Calculations on BaNbVO6 [P3] with r2SCAN yield a conduction-band density-of-states effective mass of 15 mₑ, an effective density of states at the conduction band edge at 300 K of 1.5e+21 cm⁻³, a CB1–CB2 separation of 0.03 eV, an effective hole mass of 2.5 mₑ, a hole DOS effective mass of 2.3 mₑ and a 300 K effective density of valence-band states NV of 8.5e+19 cm⁻³. Calculations on KLi2BiCl6 [R-3] with r²SCAN+rVV10 yield a conduction-band density-of-states effective mass of 1.7 mₑ, an effective density of states at the conduction band edge at 300 K of 5.4e+19 cm⁻³, a CB1–CB2 separation of 0.62 eV, an effective hole mass of 4.1 mₑ, a hole DOS effective mass of 14 mₑ and a 300 K effective density of valence-band states NV of 1.3e+21 cm⁻³. Calculations on Ba4Te3Se [Cmmm] with r²SCAN+rVV10 yield a conduction-band density-of-states effective mass of 0.85 mₑ, an effective density of states at the conduction band edge at 300 K of 2e+19 cm⁻³, a CB1–CB2 separation of 0.00 eV, an effective hole mass of 0.75 mₑ, a hole DOS effective mass of 1.1 mₑ and a 300 K effective density of valence-band states NV of 2.9e+19 cm⁻³. Calculations on KSbCl4 [C2/c] with r²SCAN+rVV10 yield a conduction-band density-of-states effective mass of 3.0 mₑ, an effective density of states at the conduction band edge at 300 K of 1.3e+20 cm⁻³, a CB1–CB2 separation of 0.83 eV, an effective hole mass of 1.4 mₑ, a hole DOS effective mass of 3.4 mₑ and a 300 K effective density of valence-band states NV of 1.6e+20 cm⁻³. Calculations on RbNa2Cd2F7 [I4/mmm] with r2SCAN yield a conduction-band density-of-states effective mass of 0.50 mₑ, an effective density of states at the conduction band edge at 300 K of 9e+18 cm⁻³, a CB1–CB2 separation of 1.66 eV, an effective hole mass of 1.1 mₑ, a hole DOS effective mass of 3.5 mₑ and a 300 K effective density of valence-band states NV of 1.6e+20 cm⁻³. With r²SCAN+U, we obtain for CeGaSn2Cl8 [P-1] a conduction-band density-of-states effective mass of 21 mₑ, an effective density of states at the conduction band edge at 300 K of 2.4e+21 cm⁻³, an energy separation to the next conduction band of the same spin of 0.00 eV, an energy distance to the bottom of the conduction band of opposite spin of 0.76 eV, a hole DOS effective mass of 21 mₑ and a 300 K effective density of valence-band states NV of 2.4e+21 cm⁻³. With r²SCAN+rVV10, we obtain for Cs2Rb3Br5 [C2/m] a conduction-band density-of-states effective mass of 0.41 mₑ, an effective density of states at the conduction band edge at 300 K of 6.6e+18 cm⁻³, a CB1–CB2 separation of 1.11 eV, an effective hole mass of 4.5 mₑ, a hole DOS effective mass of 5.1 mₑ and a 300 K effective density of valence-band states NV of 2.9e+20 cm⁻³. With r²SCAN+rVV10, we obtain for Na2PbCl6 [R-3] a conduction-band density-of-states effective mass of 1.6 mₑ, an effective density of states at the conduction band edge at 300 K of 5e+19 cm⁻³, a CB1–CB2 separation of 4.70 eV, an effective hole mass of 2.8 mₑ, a hole DOS effective mass of 5.8 mₑ and a 300 K effective density of valence-band states NV of 3.5e+20 cm⁻³.